Calculated properties

At the hybrid DFT (HSE06) level, the point defect Fe<sub>Hf</sub> in ordered Hf<sub>0.5</sub>Zr<sub>0.5</sub>O<sub>2</sub> [Cmmm, #65] (remark: further charges may be stable) shows a FWHM at 300 K of the luminescence from hole capture by a centre of charge -2 of 0.70 eV. According to hybrid DFT (HSE06), the point defect Al<sub>Si</sub> in kyanite (Al<sub>2</sub>SiO<sub>5</sub>) (Wyckoff 2i, at 0.31 0.29 0.67 in direct coordinates) (remark: further charges may be stable) has a FWHM at 300 K of the luminescence from electron capture by a centre of charge 0 of 0.85 eV.